Formula, Space group, Theory, Volume [Å³ per atom]
Sr₄PtAu, "P4/mmm, #123", DFT (LDA), 32